With HISS, we obtain for the (100) surface of AgZn2AlSe4 (space group I-42m) (8.6 Å film) a conduction band minimum below the vacuum level of 4.23 eV. With r2SCAN+SOC, we obtain for the (110) surface of Ca2LaY (space group P4mm) (7.9 Å film) (remark: doubtful: it includes the strain energy of another functional's geometry) an E_surf of 0.66 J m-2. Calculations on the (100) surface of Mg2CdZnSe4 (space group I-42m) (5.9 Å film) with WC yield a conduction band minimum below the vacuum level of 4.94 eV. With DFT (PBEsol), we obtain for the Ge_Sn defect in ScPt9Sn2 (space group P4/mmm) (1 in 4) an average DOS within approximately ±0.4 eV of the Fermi level of 0.452 states/eV per atom. With OFR2, we obtain for YHfNi2Al4 (space group Amm2) an average DOS within approximately ±0.2 eV of the Fermi level of 0.280 states/eV per atom. With r2SCAN+rVV10, we obtain for the Re_Si defect in InSiTe3 (space group P-31m) (16.7% Re) a total magnetization of the cell of 1 Bohr magnetons and a maximum spin magnetic moment on a single atom of 0.526 Bohr magnetons. Calculations on the P_O defect in PtCoO2 (space group R-3m) (1 in 14) with N12 yield an average DOS within approximately ±0.4 eV of the Fermi level of 0.455 states/eV per atom. Calculations on the V_Nb^0 defect in TaNb2Si2 (space group P4/mbm) (30-atom cell) with r2SCAN meta-GGA yield a mean outward NN displacement Δr around the defect of -0.138 angstrom and a largest displacement of a host atom of 0.201 angstrom. Calculations on the V_Ni^0 defect in FePt4Ni4 (space group I4/mmm) (27-atom cell, from the pure elements) with r2SCAN meta-GGA yield a formation enthalpy of 1.61 eV. Calculations on Y3PdCu2 (space group P4/mmm) with DFT (PBEsol) yield an elastic stiffness c33 of 128.0 GPa, an elastic stiffness c44 of 38.37 GPa, a Poisson's ratio from the Hill-averaged bulk and shear moduli of 0.319, a longitudinal wave speed cL in a polycrystal of 4.373 km s⁻¹, a transverse elastic wave velocity in the polycrystal of 2.257 km s⁻¹ and a Debye temperature ΘD from the average sound velocity of 275.5 K. Calculations on ScRhPtZn (space group F-43m) with vdW-DF-cx yield an average DOS within approximately ±0.4 eV of the Fermi level of 0.447 states/eV per atom. With HISS, we obtain for the (010) surface of RbLiCdS2 (space group C2/m) (6.3 Å film) a computed band-gap energy of 2.49 eV. Calculations on SrNiAl2 (space group R3m) with PET-OMat-S (machine-learned potential) yield an E_f of -0.36 eV per atom. With DFT (PBEsol), we obtain for the V_In^0 defect (site 5 of 5) in Ca3MgIn12 (space group P4/mmm) (32-atom cell, from the pure elements) a formation enthalpy of 0.71 eV. Calculations on SrMg2Y (space group P4/mmm) with r2SCAN meta-GGA yield a volume per atom of 32.0 A^3/atom. Calculations on the Mg_Sc defect (site 2 of 2) in YSc2GaN4 (space group Pm) (1 in 8) with r2SCAN+rVV10 (remark: doubtful: the moment doesn't fit the electron count, so bands are partly filled on this k-mesh) yield a total magnetization of the cell of 0.545 Bohr magnetons and a maximum spin magnetic moment on a single atom of 0.099 Bohr magnetons.